DFT results

harmonic transition-state theory on optB88-vdW//rev-vdW-DF2 gives the reaction Ir(cod)(Cp)* + O* → Ir(cyclo[CCHCHCHCH])(cod)* + OH* on Ir(111) (cod: 1,5-cyclooctadiene) (remark: the same calculation in rev-vdW-DF2 missed its lab check on barriers; a lower path, on which other bonds change too, may exist; only an estimate, as no saddle converged) a log10 of the forward rate constant in s⁻¹ (200 °C, per site at unit coverages) of 6.0, a log10 of the forward rate constant in s⁻¹ (300 °C, per site at unit coverages) of 7.3, a log10 of the forward rate constant in s⁻¹ (400 °C, per site at unit coverages) of 8.2 and a log10 of the backward rate constant in s⁻¹ (300 °C, per site at unit coverages) of -12.5. harmonic transition-state theory on RPBE//rev-vdW-DF2 gives the reaction AlF2* → AlF* + F* on Ru(0001) a log10 of the forward rate constant in s⁻¹ (200 °C) of 1.9, a log10 of the forward rate constant in s⁻¹ (300 °C) of 3.8, a log10 of the forward rate constant in s⁻¹ (400 °C) of 5.2 and a log10 of the backward rate constant in s⁻¹ (300 °C, per site at unit coverages) of 10.9. harmonic transition-state theory on optB88-vdW//rev-vdW-DF2 gives HCO* dissociation into CH* and O* on the Si-terminated C49-TiSi<sub>2</sub>(021) surface (a < c < b) (remark: the same calculation in rev-vdW-DF2 missed its lab check on barriers) a log10 of the forward rate constant in s⁻¹ (200 °C) of 10.0, a log10 of the forward rate constant in s⁻¹ (300 °C) of 10.5, a log10 of the forward rate constant in s⁻¹ (400 °C) of 10.8 and a log10 of the backward rate constant in s⁻¹ (300 °C, per site at unit coverages) of -6.9. harmonic transition-state theory on r²SCAN+rVV10//rev-vdW-DF2 gives the reaction MoO2(CH3)I* → MoO2I* + CH3* on Mo(321) (remark: the same calculation in rev-vdW-DF2 missed its lab check on barriers; only an estimate, as no saddle converged) a log10 of the forward rate constant in s⁻¹ (200 °C) of 7.8, a log10 of the forward rate constant in s⁻¹ (300 °C) of 8.9, a log10 of the forward rate constant in s⁻¹ (400 °C) of 9.6 and a log10 of the backward rate constant in s⁻¹ (300 °C, per site at unit coverages) of 5.1. harmonic transition-state theory on rev-vdW-DF2 predicts that the reaction CO2* → CO* + O* on Rh(211) precovered with 15.0 O per nm² (1.07 nm² cell) (remark: this method missed its lab check on clean surfaces' barriers; the surface itself rearranges; the barrier may be too high, as the path starts above the reactants' lowest state; the layer rearranges into a higher form than its reference, and a lower one may exist; the search may have missed a lower arrangement of the layer) has a log10 of the forward rate constant in s⁻¹ (200 °C) of -15.6, a log10 of the forward rate constant in s⁻¹ (300 °C) of -11.1 and a log10 of the forward rate constant in s⁻¹ (400 °C) of -7.9.